Computed values

According to r2SCAN meta-GGA, the neutral Al vacancy (VAl) (11-fold site) in Mn2Al5 (R-3m) (28-atom host supercell) has a density of states within about 0.4 eV of the Fermi level of 0.639 states/eV per atom. According to r2SCAN meta-GGA, the neutral Ge vacancy (VGe) in Hf4GeSi (I422) (24-atom host supercell) has a density of states within about 0.4 eV of the Fermi level of 0.479 states/eV per atom. At the HISS level, Ni6InSn (P-6m2) shows a density of states within about 0.4 eV of the Fermi level of 0.442 states/eV per atom. According to r2SCAN meta-GGA, a S-for-B substitution (SB) in AlB2-type magnesium diboride (1 out of 48) has a density of states within about 0.4 eV of the Fermi level of 0.198 states/eV per atom. According to GGA-PBEsol, the neutral Te vacancy (VTe) (5-fold site) in Sc4SbTe4 (C2/m) (27-atom host supercell) has a density of states within about 0.4 eV of the Fermi level of 0.459 states/eV per atom. According to HISS, a Pd-for-Cu substitution (PdCu) in Zr2CuP (Amm2) (1 out of 7) has a density of states within about 0.4 eV of the Fermi level of 0.424 states/eV per atom. According to r2SCAN+rVV10, Ta3NbNi2Si4 (Cm) has a density of states within about 0.4 eV of the Fermi level of 0.273 states/eV per atom and an energy of mixing from Nb2NiSi2 and Ta2NiSi2 in the Immm structure of -0.963 meV/atom. At the GFN1-xTB (tight binding) level, a Sb-for-Si substitution (SbSi) (site 5 of 7) in GeSi15 (R3) (1 out of 30) shows a density of states within about 0.4 eV of the Fermi level of 0.250 states/eV per atom.